α-Al<sub>2</sub>O<sub>3</sub> [R-3c], Os substitutional on Al, charge +3, spin 1, about C1 symmetry, nucleus: O with 3 Al at 1.92 to 2.13 Å and 1 Os at 1.96 Å, 1.96 Å from the atom with the most spin | HSE06 | integrated p spin density inside the atomic PAW sphere 0.060 electrons
an α-In2Se3-type monolayer of AlGaSeTe2 (Te-Al-Se-Ga-Te from the bottom), the polar form is the one with its fourfold metal below, in a form that is polar, but stacked as AbBaC, on the polar form's lattice | r2SCAN (remark: not checked against measurements; the gap closes away from the polar form, so it's sensitive to the k-mesh; the polar form is unstable) | total-energy difference E − E(polar) 8.78 meV per 5-atom cell
gas-phase reaction VPhCl3 → VCl3 + Ph | a collision-limit estimate on ωB97M(2)//PBE0-D3(BJ) (remark: not checked against measurements) | upper bound on log10(k∞/s⁻¹) at 300 °C -2.7 | upper bound on log10(k∞/s⁻¹) at 400 °C 0.6
adsorbed O atom on O-precovered Ir(211), precoverage 5.5 × 10¹⁴ cm⁻², surface cell area 1.82 nm² | rev-vdW-DF2 (remark: the search may have missed a lower arrangement of the layer) | d(O_ads–Ir_surf), shortest 1.93 Å
Al<sub>2</sub>O<sub>3</sub>/In<sub>0.5</sub>Ga<sub>0.5</sub>As(110) interface, As atom (bonded to 1 Si at 2.42 Å, 1 Ga at 2.48 Å and 1 In at 2.67 Å; bonded to the added Si; 0.5 Å into the In0.5Ga0.5As from the interface) at a Ga dangling bond (backed by three As) with Si in place of the Ga (charge +1; spin moment 1 μB; 1.0 Å into the In0.5Ga0.5As from the interface) in a stack | r2SCAN ΔSCF on HSE06 geometries (remark: atoms' shifts narrowly missed their lab check; one small model of the interface; the alloy is an ordered stand-in; the mean of any spin-split line) | As 3d CLS vs. the mean BE in the defect-free In<sub>0.5</sub>Ga<sub>0.5</sub>As interior 0.37 eV
TiSi [Pnma], Fe interstitial defect | PBEsol on r2SCAN geometries (remark: not checked against measurements) | Fe defect formation energy (reference: elemental bulk Fe) 1.94 eV
amorphous oxide of In and Ga in the atomic ratio 1:1, In atom (with a share of the trapped electrons; neighbours O at 2.07, 2.17, 2.32 and 2.45 Å; nearest metal Ga at 2.96 Å; 1.64 Å from the defect) at an O vacancy (charge 0; the missing O was bonded to 3 In and 1 Ga; nearest metals In at 1.6 Å, In at 2.0 Å, Ga at 2.4 Å, In at 2.4 Å and In at 3.7 Å) | r2SCAN (remark: a learned potential made the glass) | s-electron gain inside the atomic sphere vs. the same atom with no defect 0.13
single Zn adatom on α-quartz SiO2(0001) with 9.7 geminal silanols per nm² | r2SCAN+rVV10 (remark: this method missed its lab check on metal adatoms) | adsorption energy from the free atom, in one structure with a surface group's bond to H opened -1.012 eV
InGaZnO4 (R3m) with Re on 11.1% of the In sites (1.4×10²¹ cm⁻³), crystal with Ga and Zn in separate layers, periodic array of neutral dopants, at the undoped r2SCAN lattice, no spin-orbit coupling | TASK on r2SCAN geometries (remark: not checked against measurements) | ΔE<sub>VBM</sub> (doped minus undoped, host cores aligned) 0.003 eV | Bloch spectral weight of the VB edge 97 % | Re contribution to the valence band maximum 0.2 % | spin splitting at the top of the valence band (E<sub>minority</sub> − E<sub>majority</sub>) 0.006 eV | conduction-band shift ΔE<sub>c</sub> relative to the undoped crystal, aligned at the host cores -0.015 eV | remaining spectral weight at the bottom of the conduction band 99 %
amorphous oxide of Ga and Zn in the atomic ratio 1:5, O atom (bonded to 4 Zn; 3.51 Å from the defect) at an O vacancy (charge +2; the missing O was bonded to 4 Zn; nearest metals Zn at 2.1 Å, Zn at 2.4 Å, Zn at 2.5 Å, Zn at 2.5 Å and Zn at 3.0 Å) | r2SCAN (remark: such values missed their lab check; a learned potential made the glass) | ¹⁷O C_Q -1.24 MHz | asymmetry parameter η of the electric field gradient tensor 0.70
Mo<sub>3</sub>Si [Pm-3n], free-standing wire, 0.87 nm across and running along [110],, wire stoichiometry Mo<sub>21</sub>Si<sub>7</sub>, 28 atoms in the 1D unit cell | PBEsol on rescaled r2SCAN geometries (remark: not checked against measurements) | energy per atom relative to the bulk crystal at 0 K 1.345 eV atom⁻¹ | effective surface energy γ<sub>eff</sub> at 0 K (excess energy per nominal area) 3.24 J m⁻²
ferroelectric LiTaO<sub>3</sub> [R3c], Pt substitutional on Li, μ<sub>i</sub> = μ<sub>i</sub>(pure element) for every species | rev-vdW-DF2 with HSE06 band edges (remark: not checked against measurements) | defect formation enthalpy with the Fermi energy at midgap 4.84 eV | stable charge state q at midgap E<sub>F</sub> 3 e
amorphous Ga-Zn oxide (Ga:Zn = 1:1), O atom (neighbours Ga at 1.85 Å (which has 4 O), Zn at 1.92 Å (4 O), Zn at 2.04 Å (5 O)), defect-free, quenched sample 2, 1 eV broadening, energy scale calibrated to ZnO's measured peak | r2SCAN with a full core hole (remark: not checked against measurements; a learned potential made the glass) | maximum cross-section σ<sub>max</sub> of the 1st of 4 O K-edge absorption peaks 1.08 Mb | maximum cross-section σ<sub>max</sub> of O K-edge absorption peak 2 of 4 0.54 Mb | maximum cross-section of the 3rd of 4 peaks in the O K-edge absorption spectrum 0.52 Mb | cross section at the 4th of 4 maxima in the O K-edge XANES 0.43 Mb
WC [P-6m2], Os substitutional on C | optB86b-vdW on r2SCAN geometries (remark: not checked against measurements) | Os impurity formation energy, referenced to bulk Os and diamond 8.57 eV
amorphous oxide of Ga and Zn in the atomic ratio 2:1, O atom (neighbours Ga at 1.82 Å (which has 4 O), Ga at 1.82 Å (4 O), Zn at 2.39 Å (5 O); 2.96 Å from the defect) at interstitial H (charge -1; as H on metal; nearest metals Ga at 1.5 Å, Ga at 2.5 Å, Ga at 2.8 Å, Ga at 3.0 Å and Ga at 3.1 Å) | r2SCAN ΔSCF (remark: not checked against measurements; a learned potential made the glass; usually not the lowest form at this charge; without the cell's charged background, about 0.2 eV higher per unit of positive charge) | O 1s core-level shift (CLS) from the mean O binding energy in the pristine film -0.62 eV
AbC AcB-stacked ZrSSe on HfSe<sub>2</sub>, with ZrSSe ordered S-Zr-Se from the bottom, stacking sequence read from the bottom up, capital letters denote anions, lattice-matched by strain | HSE06 on r2SCAN+rVV10 geometries (remark: not checked against measurements) | calculated E<sub>g</sub> 1.10 eV
unfunctionalized (0001) face of hexagonal La<sub>2</sub>O<sub>3</sub>, C atom (bonded to 3 H and N; one of 6 alike) of intact adsorbed HfCp(NMe2)3, surface concentration Γ = 0.83 nm⁻² | r2SCAN on r2SCAN+rVV10 geometries | ground-state q<sub>Bader</sub>(C) 0.37 e | difference between the highest and lowest initial-state C 1s shifts of like atoms 0.17 eV
amorphous oxide of In and Ga in the atomic ratio 3:1, O atom (bonded to 3 In; 3.55 Å from the defect) at an O vacancy (charge 0; the missing O was bonded to 4 In; nearest metals In at 1.7 Å, In at 2.2 Å, In at 2.4 Å, In at 2.8 Å and In at 3.3 Å) | r2SCAN (remark: not checked against measurements; a learned potential made the glass; it may ionize in a larger cell; with the core hole its sign may differ) | O 1s BE shift (initial state only) vs. mean O BE of the defect-free film 0.25 eV | initial-state oxygen 1s core-electron binding energy minus that of the same atom without the defect 0.22 eV
anatase TiO<sub>2</sub> [I4<sub>1</sub>/amd], Cr substitutional on Ti, charge +1, spin 1/2, about Cs symmetry, nucleus: O with 2 Ti at 1.88 to 1.92 Å and 1 Cr at 2.07 Å, 2.07 Å from the atom with the most spin | r2SCAN on HSE06 geometries (remark: in a test radical the isotropic part was over 25% off the all-electron value) | ¹⁷O A<sub>iso</sub> -3.43 MHz | anisotropic ¹⁷O hyperfine coupling constant b (A∥ = a + 2b) -4.42 MHz
In-Ga-Zn oxide (amorphous, 3:1:1 metal atomic ratio), nearest metal to an H on metal at interstitial H (charge -1) | HSE06 ΔSCF on r2SCAN geometries (remark: not checked against measurements; a learned potential made the glass; some sites aren't minima in HSE06; some sites include a lasting rearrangement of the glass; most sites probably have a lower form) | In 3d binding energy shift scatter (1σ, 18 sites where the selected atom is In) 0.18 eV
melt-quenched amorphous InGaZnO<sub>4</sub> (quench rate 3 K/ps), O atom (of a hydroxyl; neighbours Ga at 1.90 Å (which has 4 O), Zn at 2.03 Å (4 O), Zn at 2.15 Å (5 O); H at 1.022 Å; 1.02 Å from the defect) at interstitial H (charge -1; as a hydroxyl; nearest metals Ga at 2.3 Å, Zn at 2.4 Å, Zn at 2.5 Å, Zn at 2.6 Å and In at 2.6 Å) | r2SCAN (remark: not checked against measurements; a learned potential made the glass; it may ionize in a larger cell; metals trap two of the electrons, and in HSE06 such forms are almost never as stable as charge +1; without the cell's charged background, about 0.2 eV higher per unit of positive charge; with the core hole its sign may differ) | O 1s BE shift (initial state only) vs. mean O BE of the defect-free film 0.29 eV | initial-state oxygen 1s core-electron binding energy minus that of the same atom without the defect 0.90 eV
gaseous SiH3(NH2), name: aminosilane | binary-encounter-Bethe (BEB) theory on G0W0 levels//ωB97X-D3(BJ) (remark: this method missed its lab check) | peak value of the total electron ionisation cross-section Q<sub>ion</sub> 7.24 Å²
rock-salt PbSe [Fm-3m], Bi on Se's site | DD-RSH-CAM (remark: this method missed its lab check) | highest stable defect charge state 0.00 e | lowest value of q among the stable charge states -1 e
LiF(100) slab, ligand transfer F* + SiBr(CH3)3 → Br* + SiF(CH3)3, which hands Br to a top Li atom (originally bonded to 5 F), 1.18 nm² surface cell | ωB97M-V//r2SCAN+rVV10 (remark: not checked against measurements; the product has a lower form) | E<sub>rxn</sub>, isolated reactants to isolated products 1.36 eV | desorption energy of the product molecule 1.11 eV